## MoWC [No. 109]
r2SCAN meta-GGA results
ρ_0λ within the basal plane: 11.88 10⁻¹⁶ Ω m²
out-of-plane (c-axis) ρλ product: 12.03 10⁻¹⁶ Ω m²
Poisson's ratio from the Hill-averaged bulk and shear moduli: 0.251
polycrystalline longitudinal sound velocity: 6.556 km/s
transverse wave speed c_T in a polycrystalline solid: 3.780 km/s
Debye temperature from elastic constants: 541.4 K

## WTiC2 [P-4m2], on the lattice of WSiC2
r2SCAN meta-GGA results
ρ_0λ within the basal plane: 8.567 10⁻¹⁶ Ω m²
out-of-plane (c-axis) ρλ product: 18.27 10⁻¹⁶ Ω m²

## TiNbC2 [P4/mmm]
DFT-LDA results
ρ_0λ within the basal plane: 9.650 10⁻¹⁶ Ω m²
out-of-plane (c-axis) ρλ product: 9.305 10⁻¹⁶ Ω m²

## HfIr3 [Pm-3m], +1.2% biaxial strain in the (001) plane
r2SCAN meta-GGA results
ρ_0λ within the basal plane: 8.754 10⁻¹⁶ Ω m²
out-of-plane (c-axis) ρλ product: 7.728 10⁻¹⁶ Ω m²
elastic strain energy: 6.217 meV atom⁻¹
average in-plane stress (tensile positive): 5.165 GPa

## tetra-auricupride (CuAu)
DFT (PBEsol) results
ρ_0λ within the basal plane: 7.980 10⁻¹⁶ Ω m²
out-of-plane (c-axis) ρλ product: 8.780 10⁻¹⁶ Ω m²

## AlRu₂Si [No. 123], (1,1) superlattice
DFT (PBEsol) results
ρ_0λ within the basal plane: 8.868 10⁻¹⁶ Ω m²
out-of-plane (c-axis) ρλ product: 9.833 10⁻¹⁶ Ω m²
Poisson's ratio from the Hill-averaged bulk and shear moduli: 0.278
polycrystalline longitudinal sound velocity: 7.066 km/s
transverse wave speed c_T in a polycrystalline solid: 3.918 km/s
Debye temperature from elastic constants: 557.6 K

## NaCl-type lanthanum monosulfide, biaxial ε_∥ = -2%, (001) plane
r2SCAN meta-GGA results
ρ_0λ within the basal plane: 10.86 10⁻¹⁶ Ω m²
out-of-plane (c-axis) ρλ product: 11.88 10⁻¹⁶ Ω m²
elastic strain energy: 15.33 meV atom⁻¹
average in-plane stress (tensile positive): -5.057 GPa

## NiAs-type SnPt
DFT (PBEsol) results
ρ_0λ within the basal plane: 8.476 10⁻¹⁶ Ω m²
out-of-plane (c-axis) ρλ product: 16.11 10⁻¹⁶ Ω m²

## B2 MgAg [Pm-3m], +4.5% biaxial strain in the (001) plane, other dimensions held
DFT (PBEsol) results
ρ_0λ within the basal plane: 9.528 10⁻¹⁶ Ω m²
out-of-plane (c-axis) ρλ product: 9.497 10⁻¹⁶ Ω m²
elastic strain energy: 30.76 meV atom⁻¹
average in-plane stress (tensile positive): 5.676 GPa

## AgMo [No. 129], constrained to the ZrAg lattice
DFT (PBEsol) results
ρ_0λ within the basal plane: 9.327 10⁻¹⁶ Ω m²
out-of-plane (c-axis) ρλ product: 11.52 10⁻¹⁶ Ω m²

## hcp Tc [P63/mmc]
DFT (PBEsol) results
ρ_0λ within the basal plane: 5.513 10⁻¹⁶ Ω m²
out-of-plane (c-axis) ρλ product: 3.797 10⁻¹⁶ Ω m²

## γ-titanium aluminide, at 6 GPa
DFT (PBEsol) results
ρ_0λ within the basal plane: 7.699 10⁻¹⁶ Ω m²
out-of-plane (c-axis) ρλ product: 9.834 10⁻¹⁶ Ω m²

## copper(II) sulfide [No. 194]
DFT (PBEsol) results
ρ_0λ within the basal plane: 10.46 10⁻¹⁶ Ω m²
out-of-plane (c-axis) ρλ product: 5.112 10⁻¹⁶ Ω m²

## AlB2-type MgB2 [P6/mmm], +1.6% uniaxial strain along [0001]
DFT (PBEsol) results
ρ_0λ within the basal plane: 8.206 10⁻¹⁶ Ω m²
out-of-plane (c-axis) ρλ product: 11.31 10⁻¹⁶ Ω m²
elastic strain energy: 2.049 meV atom⁻¹
σ (uniaxial, tension positive): 3.939 GPa

## fcc copper, +1.6% equibiaxial strain in (001), other strain components zero
RPBE results
ρ_0λ within the basal plane: 7.053 10⁻¹⁶ Ω m²
out-of-plane (c-axis) ρλ product: 7.110 10⁻¹⁶ Ω m²
elastic strain energy: 5.234 meV atom⁻¹
average in-plane stress (tensile positive): 4.126 GPa

## WSiC₂ [No. 115]
r2SCAN meta-GGA results
ρ_0λ within the basal plane: 7.179 10⁻¹⁶ Ω m²
out-of-plane (c-axis) ρλ product: 8.526 10⁻¹⁶ Ω m²

## rocksalt zirconium nitride, -2.25% equibiaxial strain in (001), other strain components zero
DFT (PBE) results
ρ_0λ within the basal plane: 6.377 10⁻¹⁶ Ω m²
out-of-plane (c-axis) ρλ product: 6.647 10⁻¹⁶ Ω m²
elastic strain energy: 27.29 meV atom⁻¹
average in-plane stress (tensile positive): -16.69 GPa

## molybdenum phosphide [No. 187], at 4 GPa
r2SCAN meta-GGA results
ρ_0λ within the basal plane: 12.91 10⁻¹⁶ Ω m²
out-of-plane (c-axis) ρλ product: 9.101 10⁻¹⁶ Ω m²

## hexagonal close-packed rhenium, biaxial ε_∥ = +2.4%, (0001) plane
DFT (PBEsol) results
ρ_0λ within the basal plane: 6.753 10⁻¹⁶ Ω m²
out-of-plane (c-axis) ρλ product: 4.777 10⁻¹⁶ Ω m²
elastic strain energy: 36.52 meV atom⁻¹
average in-plane stress (tensile positive): 15.93 GPa

## Zr₂CB [No. 164], constrained to the Zr₂CN lattice
r2SCAN meta-GGA results
ρ_0λ within the basal plane: 19.00 10⁻¹⁶ Ω m²
out-of-plane (c-axis) ρλ product: 6.423 10⁻¹⁶ Ω m²

## rocksalt tantalum carbide, biaxial ε_∥ = +1.6%, (001) plane
DFT (PBEsol) results
ρ_0λ within the basal plane: 7.058 10⁻¹⁶ Ω m²
out-of-plane (c-axis) ρλ product: 6.982 10⁻¹⁶ Ω m²
elastic strain energy: 14.04 meV atom⁻¹
average in-plane stress (tensile positive): 12.45 GPa

## fcc platinum, +3% equibiaxial strain in (001), other strain components zero
DFT-LDA results
ρ_0λ within the basal plane: 3.663 10⁻¹⁶ Ω m²
out-of-plane (c-axis) ρλ product: 3.555 10⁻¹⁶ Ω m²

## TiPtRuNb [No. 99]
DFT (PBEsol) results
ρ_0λ within the basal plane: 13.98 10⁻¹⁶ Ω m²
out-of-plane (c-axis) ρλ product: 48.90 10⁻¹⁶ Ω m²
Poisson's ratio from the Hill-averaged bulk and shear moduli: 0.346
polycrystalline longitudinal sound velocity: 5.349 km/s
transverse wave speed c_T in a polycrystalline solid: 2.595 km/s
Debye temperature from elastic constants: 350.2 K

## VTaTiC₃ [No. 107]
DFT (PBEsol) results
ρ_0λ within the basal plane: 8.846 10⁻¹⁶ Ω m²
out-of-plane (c-axis) ρλ product: 8.020 10⁻¹⁶ Ω m²
Poisson's ratio from the Hill-averaged bulk and shear moduli: 0.214
polycrystalline longitudinal sound velocity: 8.254 km/s
transverse wave speed c_T in a polycrystalline solid: 4.980 km/s
Debye temperature from elastic constants: 762.4 K